When the gas-phase proton-transfer reaction GeCl4 + (CH3)3CNH2 → GeCl3NHC(CH3)3 + HCl is calculated with ωB97X-D3(BJ), the Ge-Cl distance (reacting bond in the first reactant) is 2.11 Å, the Ge-Cl Mayer bond order (reacting bond in the first reactant) is 1.12, the Hirshfeld charge on the Ge in the first reactant is 0.42 e, the H-N distance (reacting bond in the second reactant) is 1.02 Å and the H-N Mayer bond order (reacting bond in the second reactant) is 0.99.
We ran optB88-vdW//rev-vdW-DF2 on the reaction WH2Cp2* + O* → WH2(cyclo[CCHCHCHCH])(Cp)* + OH* on W(110) (remark: the same calculation in rev-vdW-DF2 missed its lab check; an adsorbate's ring lies on the surface, and has nearly left its metal) and found that its activation barrier from the separately adsorbed reactants is 1.58 eV.